Formula; Symmetry; System; Functional; Remark; Result
tantalum silicide (TaSi2); P6_222; one C atom captured by the Ta monovacancy, C coordination: 4 Si, incl. E_f(V_Ta) vs. elemental Ta, C source: CH4, H2 released; r2SCAN; not checked against measurements; "solution energy E_sol excluding zero-point energy 7.15 eV; solution energy E_sol including zero-point energy 6.58 eV"
β-Ga2O3; -; Be(Ga)–S(O), charge 0, spin 1/2, on the Ga site with 4 O at a mean 1.84 Å and the O site with 3 Ga at a mean 1.91 Å, about Cs symmetry, nucleus: O with 1 Be at 1.61 Å and 2 Ga at 1.84 to 1.93 Å, 2.81 Å from the atom with the most spin, mean of 2 alike; r2SCAN on HSE06 geometries; this charge is never the stable one; "¹⁷O quadrupole coupling constant 4.96 MHz; net spin within the atom's Voronoi cell 0.060 electrons"
the reaction Al(CH3)3* → Al(CH3)2* + CH3* on Al/Sc-terminated Al3Sc(111) precovered with 8.6 CH3 per nm²; -; 1.16 nm² cell; optB88-vdW//rev-vdW-DF2; "the same calculation in rev-vdW-DF2 missed its lab check on clean surfaces' barriers; the barrier may be too high, as the path starts above the reactants' lowest state; it binds differently on the clean surface"; change in transition-state energy from the clean surface, with both energies relative to the gas 2.22 eV
sapphire (Al2O3); -; point defect Ir(Al), charge -2, spin 1, about C3 symmetry, nucleus: Ir with 6 O at 2.13 to 2.32 Å, part of the defect and with the most spin; PBEsol on HSE06 geometries; "transition-metal guests' couplings missed their lab check; this charge is never the stable one; much of the isotropic part may be the PAW potential's error; the PAW potential made test molecules' isotropic parts too large; the orbital term is left out, and may be large; the isotropic part lacks core polarization"; ¹⁹³Ir isotropic hyperfine parameter a -82.0 MHz
bulk SnF4 crystal; I4/mmm; etch reaction SnF4(s) + HBr(g) → SnF3Br(g) + HF(g); rev-vdW-DF2//r2SCAN+rVV10; only r2SCAN+rVV10 has a lab check's verdict; overall reaction energy, normalized per atom removed 0.85 eV
beta-Si3N4; P63/m; P on Si's site next to interstitial O, net spin 1 μB at charge -2 and 0 μB at charge -3, in a metastable form at charge -2; HISS; "it has rearranged away from the named sites; one charge is never the lowest (negative U); this method missed its lab check"; "(2−/3−) defect level above the top of the valence band 3.77 eV; (2−/3−) defect level below the bottom of the conduction band 2.85 eV"
interstitial O near the interface of amorphous Al2O3 on amorphous InGaZn4O7; -; 6.7 Å into the amorphous InGaZn4O7 from interface 1, bonded to 2 O at charge +2, bonded to 1 Ga + 1 In + 2 Zn at charge -2; HSE06; one site in one model; "total spin magnetic moment (q = -2) 0.00 μB; shortest bond length of the O atom, to Ga, charge state -2 1.915 Å; IAO charge of the O atom, charge state -2 -1.04 e"
V_O in a-Sn-Zn-O (Sn:Zn = 1:2); -; Fermi energy at EC, chemical potential set by ½O2; HSE06; "a learned potential made the glass; not checked against measurements; some of its traps are shallow in r2SCAN, and may ionise in a larger cell"; std. dev. of formation energy over sites, q = 0 0.34 eV
HfO2/SiO2 gate stack on Si(001); -; "Si atom (bonded to 3 O at 1.61 to 1.62 Å and 1 Si at 2.31 Å; bonded to the added O; 0.2 Å into the Si from the Si/SiO2 interface at the channel's upper face) at interstitial O (charge 0; 0.8 Å into the Si from the Si/SiO2 interface at the channel's upper face) in a stack"; PBEsol ΔSCF on HSE06 geometries; "atoms' shifts narrowly missed their lab check; one small model of the interface; the frozen core made Si's shifts 12% too large in test molecules"; "Si 2p binding energy shift with respect to the average in the interior of defect-free silicon 2.05 eV; initial-state contribution to the Si 2p core-level shift relative to the mean line position inside the defect-free Si 0.90 eV; contribution of final-state effects to ΔEB(Si 2p), measured from the mean EB inside the Si without the defect 1.15 eV"
amorphous SiO2 surface model (OH coverage = 4.1 nm⁻²); -; "band of the rock of CH3 bonded to Si (the higher in wavenumber of 2 such; 2 modes per cell) at the reacting site after the step O-H* + SiMe3(OEt) → O-SiMe2(OEt)* + CH4, cell area 1.5 nm²"; r2SCAN+rVV10; "such values missed their lab check in r2SCAN+rVV10; one small patch, and a learned potential made the glass; the product may have lower forms"; intensity-weighted centroid of the harmonic frequencies 852 cm^-1
monoclinic ZrO2; P21/c; N on O's site next to Ti on Zr's site, charge 0, spin 1/2, on the O site with 3 Zr at a mean 2.09 Å, about C1 symmetry, nucleus: Zr with 6 O at 2.05 to 2.25 Å and 1 N at 2.18 Å, 2.18 Å from the atom with the most spin; DD-PBE0 on HSE06 geometries; "hardly checked against measurements for such a metal; this charge is never the stable one; the isotropic part is numerically unsure by about 3 MHz; the isotropic part lacks core polarization"; ⁹¹Zr Fermi contact term A_iso 11.1 MHz
amorphous 2:3:1 indium-gallium-zinc oxide; -; "H atom (neighbours In at 1.89 Å (which has 4 O), In at 1.90 Å (4 O); nearest O at 2.74 and 2.79 Å) at an O vacancy holding one H (charge -1; as H on metal; the missing O was bonded to 3 In; nearest metals In at 1.8 Å, In at 2.3 Å, In at 2.5 Å, Zn at 2.9 Å and Ga at 3.0 Å)"; HSE06 on r2SCAN geometries; "such values missed their lab check, which had only other elements; a learned potential made the glass; metals trap two of the electrons, and in HSE06 such forms are almost never as stable as charge +1"; "²H quadrupole coupling constant C_Q 0.054 MHz; asymmetry parameter η of the electric field gradient tensor 0.44"
aluminum nitride (AlN); -; point defect Pt(Al), total magnetic moment 1 μB for q = -2 and 0 μB for q = -3; r2SCAN; such energies were too low in their lab check; "vertical emission energy for radiative electron capture at charge state -2 0.28 eV; vertical photoionization energy for electron emission from charge state -3 2.08 eV; vertical emission energy for radiative capture of a hole by the defect in charge state -3 2.82 eV; vertical hole photoionization energy of the defect in charge state -2 4.63 eV"
CH3CH2NH2(ads) on CoSi2(110) with Co/Si termination; -; -; r2SCAN+rVV10//rev-vdW-DF2; the same calculation in rev-vdW-DF2 missed its lab check; "E_ads (negative if bound) -1.39 eV; E_f [CH4(g)/NH3(g)/H2(g) reference] 0.38 eV"
SiH2I2(ads) → SiHI2(ads) + H(ads) on NbSi2(10-12) (Si termination, Si precoverage 13.7 nm⁻²); -; surface cell area 1.53 nm²; RPBE//rev-vdW-DF2; "the layer has a lower arrangement that the search missed; the reactant is unbound in this method, so this means little"; activation energy from the adsorbed reactant 0.62 eV
an O vacancy with added H near the interface of Al2O3 on GaN(0001); -; 2.7 Å into the amorphous Al2O3 from interface 1, the Ga face, (0001), of GaN against Al2O3; HSE06; "one site in one model; a metastable level; includes a wider rearrangement of the stack; this method missed its lab check"; 0/-1 trap level above the GaN valence band edge 2.77 eV
inward diffusion of F at the Si-terminated PtSi(011) surface; -; axes b < a < c, the most weakly bound atom of an adsorbed layer of 5.1 F atoms/nm² (4 per cell), with the others left on the surface, from its most stable site on the surface to that up to 2.37 Å deep; BEEF-vdW + harmonic transition-state theory on rescaled rev-vdW-DF2 geometries and vibrations; "not checked against measurements; the saddle leads to a state with a displaced host atom"; "log₁₀ k (T = 200 °C, k in s⁻¹) -35.7; log₁₀ k (T = 300 °C, k in s⁻¹) -27.4; log₁₀ k (T = 400 °C, k in s⁻¹) -21.5"
aqueous cleavage of the Ti-N bond of Ti(NH2)3-NHTi(NH2)3 (a cluster model of a nitrogen-rich nitride of Ti) by HO2⁻ (keeping its O-O bond); -; with 3 extra explicit water molecules and 1 M etchant, route where the new group first attaches to the metal; ωB97M-V/C-PCM//B3LYP-D4; "this method missed its lab check; in ωB97M-V/SMD it lies below a neighboring minimum, so is no barrier from that side; includes the metal's uptake of water; the metal may hold too few waters; forms with a further bridge, which can be much lower, were left out"; Gibbs free energy of the second transition state (H transfer) relative to the separated reactants at 25 °C -266.8 kJ mol⁻¹
W; Im-3m; periodically ordered alloy containing 1 Ag_W per 16 W lattice sites, W15Ag (Pm-3m), neutral cell, [100] uniaxial tension with lateral and shear stresses relaxed; r2SCAN; -; "stored elastic energy at 1% elongation 1.8 meV per atom; stored elastic energy at 2.5% elongation 10.8 meV per atom; stored elastic energy at 5% elongation 40.0 meV per atom; stored elastic energy at 7.5% elongation 82.8 meV per atom; stored elastic energy at 10% elongation 133.9 meV per atom; stored elastic energy at 12.5% elongation 187.7 meV per atom"
reaction of NbI5 with SiH4 to form Nb(SiH3)I4 and HI in the gas phase; -; -; ωB97X-D3(BJ); -; entropy of reaction at 298 K and 1 bar 9.9 J/(mol K)
2H-WSe2; -; point defect Cr(W); DD-RSH-CAM; this method missed its lab check on levels; "ZPL for capture of a valence-band hole (initial charge state -1) 0.87 eV; relaxation energy for hole capture in charge state -1 0.09 eV; average vibrational quantum for hole capture by a center of charge -1 19 meV; lower bound on the electron–phonon coupling strength (Huang–Rhys S) for hole capture at defect charge -1 4.9; classical nonradiative hole-trapping barrier (defect charge -1 before capture) 1.68 eV; PL peak position for radiative hole capture by the -1 charge state 0.78 eV"
PSG with a 1:8 P:Si atomic ratio (modeled as Si32P4O74); -; reaction P-O + HBr → P-Br + H-O of one molecule with one P-O bond, single P–O bond (1.58 Å) chosen for low TS and product energies, attacked P with 4 O neighbours, leaving O with 1 P and 1 Si neighbours at an angle of 143° to the bond; r2SCAN+rVV10; the glass is a bond-switching model; "zero-point shift in the energy of the molecular precursor state at the bond (free gas and empty glass as reference) 0.04 eV; reaction-energy zero-point correction ΔZPE (free gas and pristine glass as reference) 0.14 eV"
pristine (10-10) face of GaN; -; ordered monolayer of the phosphonic acid C11H25O3P (R-PO(OH)2 → RPO3H* + H*, R = undecyl, H* on a surface anion), 3.04 molecules/nm², 1 per cell; rev-vdW-DF2; protons moved, so the layer isn't quite the equation's product; "tail gauche bond count 0 per cell; average number of molecule–surface bonds 2 per molecule; average O(molecule)–Ga(surface) bond distance 1.85 Å"
hydrogenated amorphous silicon carbide (SiC:H) with 42% H (modelled as Si40C44H60); -; reaction Si-H + H2S → Si-SH + H2 of one molecule with one Si-H bond, at one 1.48 Å bond picked as typical, with the attacked Si bonded to 1 H, 1 C and 2 Si, and the leaving H to 1 Si; rev-vdW-DF2 on r2SCAN+rVV10 geometries; "barely checked against measurements; the glass is a bond-switching model; probably about 0.2 eV too low, to judge by coupled cluster on molecules"; "saddle-point energy (isolated molecule + pristine glass taken as zero) 2.30 eV; barrier to reaction from the molecule's energetically most favourable state beside the bond 2.19 eV"
third transition state in the aqueous cleavage of the Si-N bond of Si(NH2)(OH)2-NHSiH3 (a cluster model of silicon nitride) by HO2⁻ (keeping its O-O bond); -; "3 further explicit waters, etchant at 1 mol/L, associative path; at this point: Si-N breaks"; ωB97M-V/SMD//B3LYP-D4; -; "Si-N Wiberg bond order (bond to the leaving group) 0.12; intrinsic atomic orbital partial charge on the central silicon atom 1.84 e; intrinsic atomic orbital (IAO) charge of the departing nitrogen -0.99 e"
zinc-blende SiGe; -; point defect Zn(Si), an ordered alloy, charge -1, spin 1/2, about Cs symmetry, nucleus: Si with 4 Ge at 2.40 Å, 6.02 Å from the atom with the most spin, mean of 2 alike; HSE06; probably depends on the cell's size; "net spin within the atom's Voronoi cell 0.013 electrons; spin-up minus spin-down s occupation in the atom's PAW sphere 0.001 electrons; p contribution to the site's PAW-sphere spin magnetisation 0.005 electrons; d-orbital spin population in the atom's PAW sphere 0.001 electrons"
diamond(111), with one H on each top C atom, after adsorbing 13.7 H per nm²; -; reaction H(g) → H(surface), 0.88 nm² cell; rev-vdW-DF2//r2SCAN+rVV10; "r2SCAN+rVV10 missed its lab check on metals; a rebuilt layer, which a real surface needn't reach"; coverage-averaged reaction energy, 0 → this coverage -2.22 eV
S in-diffusion at the Al-terminated (110) surface of γ-TiAl; -; indices of the four-atom cell, 1.5 S atoms/nm², from its most stable site on the surface to that up to 2.15 Å deep; RPBE + harmonic transition-state theory on rescaled rev-vdW-DF2 geometries and vibrations; "not checked against measurements; the saddle leads to a state with a displaced host atom"; "log₁₀ k (T = 200 °C, k in s⁻¹) -20.1; log₁₀ k (T = 300 °C, k in s⁻¹) -14.4; log₁₀ k (T = 400 °C, k in s⁻¹) -10.4"
In:ZrO2 in the antipolar Pbca phase, 6.25 cation% In, with compensating V_O on 1.56% of O sites; -; epitaxially strained to the (001) plane of the polar phase at +2% biaxial strain, in its own lowest-energy orientation, single Zr30In2O63 SQS; r2SCAN+rVV10; not checked against measurements; computed band gap (counting any defect levels) 3.81 eV
NiCl2* dissociation to NiCl* and Cl* on the Ni/Si-terminated NiSi(111) surface at a preadsorbed CH3 coverage of 5.2 nm⁻²; -; surface cell area 1.16 nm²; RPBE//rev-vdW-DF2; "this method puts whole depositions too far uphill; the layer rearranges into a higher form than its reference, and a lower one may exist; it may split as it lands"; reaction energy at infinite separation of the adsorbed species -0.23 eV
amorphous ternary oxide containing indium and zinc in a mole ratio of 2 to 1; -; "Zn atom (bonded to 4 O; 3.79 Å from the defect) at an O vacancy holding two H (charge 0; as two H on metals; the missing O was bonded to 1 In and 2 Zn; nearest metals Zn at 2.0 Å, In at 2.1 Å, Zn at 2.3 Å, In at 3.4 Å and In at 3.4 Å)"; LAK on r2SCAN geometries; "such values missed their lab check; a learned potential made the glass; the sign means little, as η is near 1"; nuclear quadrupole coupling constant C_Q of ⁶⁷Zn -13.4 MHz
amorphous ternary oxide containing indium and gallium in a mole ratio of 1 to 2; -; "O atom (bonded to 1 In and 2 Ga; 3.41 Å from the defect) at interstitial H (charge -1; as a hydroxyl; nearest metals Ga at 2.4 Å, Ga at 2.6 Å, In at 2.6 Å, Ga at 2.7 Å and In at 3.0 Å)"; HSE06 on r2SCAN geometries; "such values missed their lab check; a learned potential made the glass; metals trap two of the electrons, and in HSE06 such forms are almost never as stable as charge +1"; ¹⁷O quadrupolar coupling constant C_Q 2.54 MHz